Formula & Space group & Method & Average volume per atom [Å³ per atom] \\
\hline
Sn2TiO6 & C2 & MACE-MPA-0 (machine-learned potential) & 13 \\